DFT results

- rutile-type TiO$_{2}$ with 2 Ce substituted for Ti per 8 formula units, single stress-free SQS cell, P1: r2SCAN+rVV10 (remark: not checked against measurements; the rutile cell is partly reconstructed) mean titanium–ligand distance 1.945 Å, shortest Ti–X bond (X = any bonded atom) 1.826 Å, effective coordination number of Ti 5.4, maximum Ti displacement from the ideal position 0.28 Å, mean cerium–ligand distance 2.213 Å, shortest Ce–X bond (X = any bonded atom) 2.135 Å
- Ru(Me-amd)2(CO)2 adsorbed on Ru(0001) precovered with 5.0 H per nm², 1.59 nm² cell, Me-amd: N,N'-dimethylacetamidinate: rev-vdW-DF2 (remark: the search may have missed a lower arrangement of the layer) net charge of the adsorbed species by Bader analysis -0.87 e, adsorption-induced work function change -1.51 eV, largest harmonic frequency of the adsorbed species 3052 cm⁻¹